Simulation summary

At the RPBE level, Ta self-diffusion along the Σ5 (310)[001] symmetric tilt grain boundary in bcc Ta (remark: the same calculation in r2SCAN missed its lab check) shows a Ta vacancy migration energy along [001] of 1.11 eV, a Ta vacancy migration energy along [1-30] of 1.11 eV, a self-interstitial migration barrier along [001] (Ta) of 0.83 eV and a self-interstitial migration barrier along [1-30] (Ta) of 0.83 eV.